DFT results

Compound  Space group  Method  μe from full e–ph matrix elements [cm² V⁻¹ s⁻¹]
tetragonal BeCdSn2P4  I-4  full matrix elements in PBEsol, on HSE06's bands  660